Calculated properties

At the r2SCAN level, a scandium-for-yttrium substitution (ScY) (site 2 of 3) in LaY5N6 (space group C2/m) (1-in-20 replacement) shows a unit cell dimension a of 6.072 Å, a b of 10.52 Å, a c-axis length of 6.061 Å, an avg. dopant–NN distance (6 neighbors) of 2.399 Å and a volume change per atom of -0.824 %. At the r2SCAN level, Pd substituting for Rh in NbRh3 (space group Pm-3m) (8.33% Pd) shows a unit cell dimension a of 3.875 Å, an avg. dopant–NN distance (12 neighbors) of 2.754 Å and a volume change per atom of 0.459 %. According to PBEsol, a neutral native nickel interstitial (Ni_i) in KNiRhCl6 (space group P312) (cell size N_atoms = 27) has a largest atomic shift in the host crystal of 0.631 Å. At the HSE06 level, Mg2TiIr5B2 (space group P4/mbm) (remark: doubtful) shows an electronic DOS in a window of about ±0.4 eV centered on the Fermi energy of 0.169 states/eV per atom.